Simulation summary

[r2SCAN+D4] AuAsS (space group Pca2_1): volume = 22 Å³/atom
[r2SCAN+rVV10] HoMgIn (space group P-62m): volume = 25 Å³/atom
[r2SCAN meta-GGA] ZrAsH (space group P-6m2): volume = 14 Å³/atom
[r2SCAN meta-GGA] AgZn6Ga6 (space group Immm): volume = 17 Å³/atom
[r2SCAN+rVV10] Nb3Ge2 (space group P4/mbm): volume = 17 Å³/atom
[HSE06+D3] SnAs4S7 (space group P-3m1): volume = 20 Å³/atom
[r2SCAN meta-GGA] PdAu2Ga3 (space group P-3m1): volume = 17 Å³/atom
[r2SCAN+rVV10] Au2InGa2 (space group P-3m1): volume = 20 Å³/atom
[r2SCAN+rVV10] ilmenite-type MgSnO3 (space group R-3): volume = 11 Å³/atom
[r2SCAN meta-GGA] Ba4NdIr3O12 (space group C2/m): volume = 15 Å³/atom
[r2SCAN+rVV10] K3BiO3 (space group P213): volume = 20 Å³/atom
[r2SCAN meta-GGA] HfTiC2 (space group R-3m): volume = 11 Å³/atom
[HSE06 hybrid DFT] C6N16 (space group P63/m): volume = 15 Å³/atom
[r2SCAN+rVV10] Ag2ZnSiS4 (space group I-4): volume = 20 Å³/atom
[r2SCAN meta-GGA] LaScTeO6 (space group P312): volume = 14 Å³/atom
[r2SCAN meta-GGA] PtTe5 (space group P21/m): volume = 30 Å³/atom